DFT results

At the MACE-MPA-0 (machine-learned potential) level, neutral interstitial Cu (Cu_i) in rhombohedral AcCsSSe [R3m] (28-atom simulation cell, with respect to the elemental phases) shows an energy of formation of 1.1 eV.